Q: What does r2SCAN meta-GGA give for the (100) surface of CoNi3Be4 in Im-3m (no spin)?
A: The surface energy per unit area is 3.0 J m-2.

Q: What does r2SCAN, Reuss's bound at 300 K give for Nb3VNi2 in Fmm2?
A: The r2SCAN Reuss-averaged bulk modulus at 300 K is 178.7 GPa.

Q: What does Meep, on r2SCAN with the gap of HSE06 give for NaLiYScSeS3 in R3m?
A: The wire grid polariser extinction ratio (ER) at 193 nm is 57.2 dB and the WGP transmittance T at λ = 193 nm is 28 %.

Q: What does r2SCAN meta-GGA give for tricopper silicide in P63/mmc?
A: The ΔH_f is -0.1 eV/atom.
Experimentally, Cu3Si (phase not stated) has a formation enthalpy of -13.6 kJ/mol.

Task: estimate the r2SCAN meta-GGA result for BaSnIr2O6 in C2/m.
Answer: ρ_calc 7.75 g cm⁻³, energy relative to the most stable decomposition products 133 meV atom⁻¹ and cohesion energy 5.18 eV/atom

Task: estimate the r2SCAN meta-GGA result for CuB3SeS3(001) in C2/m (remark: may be polar).
Answer: surface energy per unit area 0.3 J m-2

Task: estimate the HSE06 hybrid DFT result for AgTaO3 in R-3.
Answer: computed smallest direct band-gap energy E_g,dir 3.95 eV, bandgap calculated with spin–orbit coupling (SOC) 3.85 eV, ρ_calc 8.09 g cm⁻³ and energy relative to the most stable decomposition products 7 meV atom⁻¹
Experiment gives AgTaO3 (perovskite type) a density of 9.244 g/cm³ (X-ray cell volume).

Q: What does r2SCAN+U give for LaTi7O12 in P1?
A: The magnetization M is 0.3 μB per atom.